DFT results

According to r²SCAN, Al2 Mn1 W1 (P4mm) has a bulk modulus K of 194 GPa.

According to r²SCAN+rVV10, KFe4HC13O13 (Cc) has a bulk modulus K of 16 GPa.

According to r²SCAN, In9GaBi2 (P4/mmm) has a bulk modulus K of 41 GPa.

According to r²SCAN, La2Co4InGe3 (P-4m2) has a bulk modulus K of 87 GPa.